Calculated properties

Crystal  System  Functional  Remark  Activation barrier (from the start of the path) [eV]  Transition-state energy (relative to the separated reactants) [eV]
α-cristobalite SiO2(101) with 4.9 single silanols per nm²  etch step (*O)3Si(NH2) + HCl(g) → (*O)3SiCl + NH3(g) (HCl replacing NH2), 1.63 nm² cell  RPBE//r2SCAN+rVV10  r2SCAN+rVV10 missed its lab check on barriers; a higher saddle may lie on the way; the saddle covers only a later part of the step  0.89  0.41